formula, symmetry, functional, remark, energy of mixing from ZrIBr2 and ZrClBr2 in the Cmcm structure [meV/atom]
Br4 Cl1 I1 Zr2, Amm2, SCAN+rVV10, "doubtful: the cells may differ in a second way, such as a distortion that only some of them made, so their differences needn't come from the stated change", -2.005